compound  symmetry  system  method  remark  result
the gas-phase dissociative ionization e⁻ + Hf(MeCp)2Me(OMe) → Hf(MeCp)Me(OMe)⁺ + MeCp + 2 e⁻  -  -  PBE0-D3(BJ)//ωB97X-D3(BJ)  not checked against measurements  minimum energy thermochemically required for the reaction at 0 K 9.63 eV
reaction RuO(Cp)* → RuO* + (Cp)* on Ru(0001)  -  -  rev-vdW-DF2  this method missed its lab check; only an estimate, as no saddle converged  energy barrier for the surface reaction from the adsorbed initial state 0.75 eV
zincblende indium phosphide  F4̄3m, #216  hydrogen on the phosphorus site (HP)  r²SCAN+rVV10  -  minimum H–In interatomic distance in charge state +2 2.11 Å; H displacement from the ideal lattice site, charge state +2 0.85 Å; minimum H–In interatomic distance in charge state 0 1.95 Å; H displacement from the ideal lattice site, charge state 0 1.37 Å
PtCu₃  Pm3̄m, #221  glide on (111) with slip vector 1/6[112̄], slip between atomic layers separated by 2.13 Å  PBEsol on r²SCAN geometries  not checked against measurements  γ_usf with in-plane atomic positions held fixed and relaxation along the plane normal 197 mJ/m²; generalized stacking fault energy (GSFE) at the end of the slip path, relaxed only normal to the fault plane 129 mJ/m²
wurtzite AlN with In on 8.33% of the cation sites, with the dopants filling adjacent basal planes in turn  -  stress-free, Al44In4N48 cell, uniform polarization reversal through the layered hexagonal structure  r²SCAN+rVV10  not checked against measurements  ferroelectric switching barrier 273.3 meV per formula unit; ΔE between final and initial polarization states, E_final − E_initial, with dopants kept on their original sites 0.0 meV per formula unit; c-axis spontaneous polarization, half the polarization change on switching 133.3 μC cm⁻²
α-cristobalite SiO2(101) with 4.9 single silanols per nm²  -  etch step (*O)GeF3 + H2O(g) → *OH + GeF3(OH)(g) (H2O breaking the last Ge-O back bond; once the site has reacted with 2 HF; Ge in place of the reacting Si atom; the site also has a dative bond to *OH), 1.63 nm² cell  transition-state theory on rev-vdW-DF2//r²SCAN+rVV10  r2SCAN+rVV10 missed its lab check on barriers; the products lie above the transition state  log₁₀[r(1 Torr, 250 °C)/s⁻¹] for reaction from the gas phase (r per free site) -0.1; log₁₀[r(1 Torr, 600 °C)/s⁻¹] for reaction from the gas phase (r per free site) 0.5; log10 of the rate constant in s⁻¹ for reaction from the adsorbed state at 25 °C -2.0; log10 of the rate constant in s⁻¹ for reaction from the adsorbed state at 250 °C 4.5; log10 of the rate constant in s⁻¹ for reaction from the adsorbed state at 600 °C 8.0
amorphous SiBCN with 8% H (modelled as Si28B24N54C8H10)  -  one CO molecule, at one cell's bottleneck, in a ring of 8 Si, 3 B and 11 N atoms, centred 2 Å from the nearest atom of the undisturbed glass, closest contact O to H 2.20 Å  transition-state theory on r²SCAN+rVV10  not checked against measurements; the glass is a bond-switching model; may hold only below about 10^4 Pa; for the intact gas, which may also react with the glass; uncertain by an order of magnitude or more; a real film may be far more permeable  common logarithm of that cell's permeation coefficient in mol/(m s Pa) for a dilute gas at 25 °C -33.1
Si₄O₅N₂ with an amorphous structure  -  reaction Si-O + HF → Si-F + H-O of one molecule with one Si-O bond, for one representative 1.61 Å Si–O bond, attacked Si coordinated by 2 O and 2 N, leaving O by 2 Si, Si–O–Si angle 167°  r²SCAN on r²SCAN+rVV10 geometries  barely checked against measurements; a learned potential made the glass; other bonds change too; probably about 0.2 eV too low, to judge by coupled cluster on molecules; a higher saddle may lie on the way  ΔE‡ (relative to the separated gas molecule and glass) 1.21 eV; energy barrier relative to the most stable pre-reaction complex at the bond 1.47 eV
CH3F adsorbed on Si-terminated C54-TiSi2(111)  -  -  r²SCAN+rVV10//rev-vdW-DF2  the same calculation in rev-vdW-DF2 missed its lab check  adsorption energy, with more negative values meaning stronger binding -0.20 eV; formation energy w.r.t. CH₄(g) + HF(g) + H₂(g) 1.00 eV
SnO2 (P42/mnm) with Br on 2.08% of the O sites (1.1×10²¹ cm⁻³)  -  periodic array of neutral dopants, at the undoped r2SCAN lattice, site symmetry m, no spin-orbit coupling  TASK on r²SCAN geometries  not checked against measurements; another form is close in energy, and other methods may prefer it  number of free electrons donated by each dopant atom 1
gas-phase reaction Ni(CH2CHCH2)2 → Ni + CH2CHCH2CH2CHCH2  -  -  CCSD(T)//PBE0-D3(BJ)  the same calculation in ωB97M-V missed its lab check on main-group barriers; the saddle lies below the separated products; a large T1 diagnostic; the products need a change of spin  enthalpy of activation at 298 K for a single step 136.8 kJ/mol
SiCl₄ on Si-terminated NiSi₂(111)  -  -  rev-vdW-DF2  -  longest intra-adsorbate Cl-Si bond length 2.04 Å
perovskite SrTiO₃ with 1 Ga substituting for Ti and 1 H interstitial per 8 formula units  -  lowest-energy ordering sampled, stress-free Pm structure, pseudocubic axes labeled so that a ≤ b ≤ c  PBEsol on r²SCAN+rVV10 geometries  this method missed its lab check; its symmetry isn't settled  clamped-ion permittivity ε_∞,a 5.81; electronic dielectric constant ε_∞ along b 5.64; c-axis electronic dielectric constant 5.91
an O vacancy in a stack of monoclinic ZrO2(010) between TiN(001) electrodes  -  6.5 Å from the electrode's outer plane at interface 2, in the monoclinic ZrO2, at a site bonded to 3 Zr, 9.2×10¹³ per cm²  HSE06  one site in one model  defect charge q for the Fermi level at that of the electrode 0.00 e; Bader electron transfer from the defect to the electrode -0.01; closest Zr-Zr approach across the vacancy 3.34 Å
AuNa₂  I4/mcm, #140  cell and coordinates from the r²SCAN meta-GGA  PBEsol + Boltzmann transport with a constant mean free path  not checked against measurements  orbital MR (B ⊥ I, Bλ = 100 T nm, three-axis average) 2.2 %; orbital MR (B ⊥ I, Bλ = 1000 T nm, three-axis average) 47 %; orbital magnetoresistance with field parallel to current (average of three axes, B times mean free path = 100 T nm) 1.3 %; orbital magnetoresistance with field parallel to current (average of three axes, B times mean free path = 1000 T nm) 16 %
decomposition of adsorbed Rh(CH₂CHCH₂)₃ to adsorbed Rh(CH₂CHCH₂)₂ and adsorbed CH₂CHCH₂ on Rh(111) with 5.1 preadsorbed H atoms per nm²  -  simulation cell of 1.57 nm² in the surface plane  rev-vdW-DF2  this method missed its lab check on clean surfaces' barriers; the clean surface was searched harder than the layer; only an estimate, as no saddle converged; the clean surface's value is doubtful  TS energy shift, covered minus clean surface, gas-referenced -0.07 eV
the gas-phase dissociative electron attachment e⁻ + GeCl2(C2H4) → GeCl(C2H4)⁻ + Cl  -  -  r²SCAN-D4//ωB97X-D3(BJ)  not checked against measurements  minimum energy thermochemically required for the reaction at 0 K 1.67 eV
amorphous indium gallium zinc oxide with an atomic ratio of In:Ga:Zn = 5:1:3  -  O atom (bonded to 3 In and 1 Zn; 3.70 Å from the defect) at interstitial H (charge -1; as H on metal; nearest metals In at 2.0 Å, In at 2.0 Å, Zn at 2.4 Å, Zn at 2.8 Å and In at 3.6 Å)  r2SCAN  not checked against measurements; a learned potential made the glass; usually not the lowest form at this charge; without the cell's charged background, about 0.2 eV higher per unit of positive charge; with the core hole its sign may differ  initial-state contribution to the O 1s binding energy shift from the average over O atoms in the defect-free film -0.28 eV; initial-state O 1s core-level binding energy shift relative to the same atom in the defect-free structure 0.09 eV
isolated Zr⁰–Cs⁰ atom pair  -  head-on impact, CM-frame energies, lowest electronic state obtained  scalar-relativistic MP2  not checked against measurements; less sure, as one determinant describes the pair poorly  r_min(E = 1 eV) 2.475 Å; r_min(E = 3 eV) 2.199 Å
amorphous In-Ga-Zn oxide (In:Ga:Zn = 2:2:1)  -  O atom (bonded to 1 In, 2 Ga and 1 Zn at 1.87 to 2.23 Å), defect-free, quenched sample 4  r2SCAN  such values missed their lab check; a learned potential made the glass  oxygen-17 quadrupolar coupling C_Q 3.29 MHz; quadrupolar asymmetry 0.12
second intermediate in the aqueous oxidation of the Ge-Si bond of Ge(GeH3)(SiH3)(OH)-SiH3 (a cluster model of SiGe) by peracetic acid  -  3 further explicit waters, etchant at 1 mol/L, multistep oxidation; at this point: with the bond whole  B3LYP-D4/C-PCM  -  interatomic distance r(Ge-Si) for the bond to the departing group 2.418 Å
palladium silicide  P6̄2m, #189  random substitution of silicon by palladium, defect-to-lattice-site ratio 5.8:100, corresponding to 17% of the silicon positions  r²SCAN on PBEsol geometries  many defects may have changed form on relaxing  density of states at the Fermi level 0.36 states/(eV atom)
β-Si3N4(0001) with 6.0 F and 6.0 NH per nm²  -  Al atom (in C4H10AlO; bonded to O and C, and to 2 F of the surface) of reacted AlMe2(OiPr) (split into C4H10AlFO (with F from the slab, on F) and CH3 (on Si)), coverage 0.67 per nm²  PBEsol ΔSCF on r²SCAN+rVV10 geometries  its lab check passed, but had no case like this; its calibration, in a metal, may not carry over; other products may be lower  Al 2p3/2 binding energy (referenced to the vacuum level of the adsorbate-free surface, calibrated to one measured line) 79.21 eV
4H-SiC(0001) slab with one H adsorbed on every first-layer Si atom  -  band of the Si-H stretch of SiH bonded to three C (4 modes per cell) at the reacting site before the step Si-H* + SiMe3(NMe2) → Si-SiMe3* + HNMe2, lateral cell size 1.0 nm²  PBEsol  -  mean bond distance of the stretching bonds 1.505 Å